Computed values

Compound & System & Theory & Remark & Solute energy at the most stable free-surface site on either side of the fracture, relative to substitutional solution in bulk Cu (negative = segregates) [eV] \\
\hline
tantalum at the Σ17 (410)[001] symmetric tilt boundary in face-centered cubic copper & solute coverage of one atom per 0.79 nm² & r²SCAN & not checked against measurements & -0.41 \\